formula; symmetry; system; functional; result
cooperite (platinum monosulfide); -; -1.5% biaxial strain in the (100) plane; MACE-MPA-0 (machine-learned potential); "E_strain 6.708 meV per atom; mean biaxial stress (tension positive) -3.815 GPa"
Si2GeSn; P-6m2; +2.4% biaxial strain in the (0001) plane; PBEsol; lattice strain Δd/d0 of the (0001) planes -0.980 %